First-principles data

Compound & Space group & System & Theory & Remark & Result \\
\hline
ErZn$_2$ & Imma & (001)-oriented surface, terminated by 2 Zn, with Er beneath & DFT (r2SCAN) & - & work function Φ 4.16 eV \\
ZnCr$_2$SnO$_6$ & R3 & (11$\bar{2}$0)-oriented surface, O-terminated, with O, O and ZnCr$_2$Sn beneath & r2SCAN+U & - & mean specific surface energy 1.80 J m-2; position of filled surface states above the valence band edge 0.83 eV; energy of the lowest unoccupied surface state below the CBM 0.80 eV; mean tensile surface stress τ (in-plane average) 2.4 N/m \\
Au$_3$SnP$_7$ & P2$_1$/m & substitutional oxygen impurity at the phosphorus site, Wyckoff position 4f (0.28, 0.09, 0.2) & r2SCAN with HSE06 band edges & - & E(-/+) - E$_{VBM}$ 0.26 eV; E$_{CBM}$ - E(-/+) 0.21 eV \\
C$_{18}$H$_{18}$Br$_2$N$_2$ & P2$_1$/c & substitutional sulfur impurity at the nitrogen site, in equilibrium with the host's decomposition products & r2SCAN+rVV10 with HSE06 band edges & Its formation energy is below zero at every Fermi level, so either the crystal takes up this defect in bulk, or a competing phase that would limit it isn't listed & defect formation energy at the valence band maximum (q = +1) -1.89 eV; defect formation energy at the valence band maximum (q = 0) -0.51 eV; defect formation energy at the valence band maximum (q = -1) 3.44 eV \\
C$_6$H$_7$BrO$_3$ & P2$_1$2$_1$2$_1$ & substitutional fluorine impurity at the oxygen site & hybrid DFT (HSE06) & - & E(0/+) - E$_{VBM}$ 2.50 eV; E$_{CBM}$ - E(0/+) 2.87 eV; E(-/0) - E$_{VBM}$ 3.94 eV; E$_{CBM}$ - E(-/0) 1.43 eV \\
wurtzite ZnO & - & complex of a substitutional tin impurity at the zinc site and a substitutional chlorine impurity at the oxygen site & PBE0 & - & binding energy (Cl$_{O}^{+}$ + Sn$_{Zn}^{2+}$ -> (Cl$_{O}$-Sn$_{Zn}$)$^{3+}$, isolated defects minus complex) -1.22 eV \\
Rb$_2$Li$_2$SiO$_4$ & P$\bar{1}$ & silicon vacancy & r2SCAN with HSE06 band edges & further charges may be stable & no. of unpaired e⁻ (charge -4) 0.00 \\
InScF4 & C2/c, no. 15 & fluorine vacancy defect, 8f site at (0.11, 0.1, 0.94), most favorable growth conditions for the defect & r2SCAN with HSE06 band edges & further charges may be stable & formation energy (E$_F$ = E$_g$/2) 1.81 eV \\
Mo$_3$Se$_4$S$_2$ & P3m1 & (0001)-oriented surface, S-terminated, with Mo, S and Se beneath, from the bulk band edges & r2SCAN+rVV10 & - & ionisation energy 5.43 eV \\
CuCdGaS3 & Cm & - & DFT (r2SCAN) & - & shortest Ga–S distance 2.25 angstrom; shortest Cu–S distance 2.28 angstrom; shortest Cd–S distance 2.51 angstrom \\
RaCl$_4$ & C2/m & - & r2SCAN+rVV10 & - & convex hull distance ΔE$_{hull}$ 30 meV atom⁻¹; cohesive energy per atom 3.22 eV atom⁻¹; calculated density 4.41 g/cm^3; E$_{form}$ (SOC) -1.833 eV atom⁻¹ \\
MnIr$_4$ & I4/m & (101)-oriented surface, terminated by a half-occupied layer of Mn, with Ir beneath & DFT (r2SCAN) & - & azimuthally averaged tensile surface stress 1.7 N/m \\
antifluorite Na2Se & Fm-3m & interstitial Li & hybrid DFT (HSE06) & - & E(0/+) - E$_{VBM}$ 2.96 eV; E$_{CBM}$ - E(0/+) 0.09 eV \\
Bi2Te2O5(TeO3)2 & P21/c & interstitial O & r2SCAN with HSE06 band edges & further charges may be stable & ZPL position for hole capture by a center of charge -1 2.08 eV; lattice reorganization energy λ (h⁺ capture, initial q = -1) 1.58 eV \\
NASICON-type CaTi$_4$(PO$_4$)$_6$ & - & (0001)-oriented surface, Ti-terminated, with 3 O beneath & DFT (r2SCAN) & - & surface energy σ 1.14 J m-2 \\
Li$_6$Nb$_2$O$_7$ & P$\bar{1}$ & (001)-oriented surface, Li-terminated, with O beneath, from the bulk band edges & DFT (r2SCAN) & The ionisation energy lies outside the usual range, so it may be wrong & electron affinity 1.26 eV \\
Cu$_2$ZrF$_8$ & I222 & - & DFT (r2SCAN) & - & shortest Cu–F distance 1.89 angstrom; shortest Zr–F distance 2.12 angstrom \\
chalcopyrite CuFeS$_2$ & - & - & DFT (r2SCAN) & - & net magnetic moment μ 0.00 μB/atom \\
Pb$_6$B$_{10}$O$_{21}$ & P$\bar{1}$ & lead self-interstitial & hybrid DFT (HSE06) & - & E(+/2+) - E$_{VBM}$ 2.47 eV; E$_{CBM}$ - E(+/2+) 1.89 eV; E(0/+) - E$_{VBM}$ 2.47 eV; E$_{CBM}$ - E(0/+) 1.89 eV; E(-/0) - E$_{VBM}$ 3.17 eV; E$_{CBM}$ - E(-/0) 1.19 eV \\
MnCrSe4 & P2/m & - & r2SCAN+rVV10 & - & layer thickness z$_{max}$ − z$_{min}$ from atomic coordinates 2.96 angstrom; interlayer d-spacing of the bulk 5.65 angstrom; shortest interlayer contact distance d$_{min}$ 3.47 angstrom \\
ZrTeS & P$\bar{3}$m1 & random alloy & hybrid DFT (HSE06) & - & energy of the lowest conduction band near the k-point (0, 0.35, 0.33) above the valence-band top 0.70 eV \\
Nb$_2$CP & P6$_3$/mmc & (10$\bar{1}$1)-oriented surface, Nb-terminated, with C beneath and, on the other side, P-terminated, with Nb and C beneath & DFT (r2SCAN) & - & mean specific surface energy 2.12 J m-2; mean tensile surface stress τ (in-plane average) 2.3 N/m \\
Cu$_2$GaAlSe$_4$ & I$\bar{4}$2m & selenium vacancy, in the growth regime where the defect forms most readily & r2SCAN with HSE06 band edges & - & defect formation energy at the valence band maximum (q = +2) 1.80 eV; defect formation energy at the valence band maximum (q = +1) 2.64 eV; defect formation energy at the valence band maximum (q = 0) 2.27 eV; defect formation energy at the valence band maximum (q = -2) 4.35 eV \\
famatinite (Cu$_3$SbS$_4$) & - & neutral sulfur vacancy, S-rich chemical potentials & DFT (r2SCAN) & - & formation energy 0.86 eV \\